| formula | case | functional | remark | WF [eV] |
|---|---|---|---|---|
| mercuric iodide (HgI2) | Al-on-Hg substitution in a sheet, substitution level 1/8 | PBEsol | doubtful | 4.5 |